Simulation summary

At the r2SCAN+rVV10 level, the reaction Si-H* + Hf(MeCp)2Me(OMe) → Si-Me* + HfH(MeCp)2(OMe) (Hf(MeCp)2Me(OMe) = methoxo(methyl)bis(methylcyclopentadienyl)hafnium) on (110)-oriented silicon terminated with one hydrogen per topmost surface atom (1.25 nm² cell) shows a Si–C bond length of the newly formed bond in the product of 1.89 Å.